r2SCAN meta-GGA run on Zn3PrBi2 in P-3m1, #164, under biaxial strain of +3.6% in the (0001) plane, other dimensions fixed finished: density of states N(E) averaged over approximately E_F ± 0.2 eV = 0.905 states/eV per atom, DOS spin polarization near E_F = 67.57 %, maximum spin magnetic moment on a single atom = 2.144 μ_B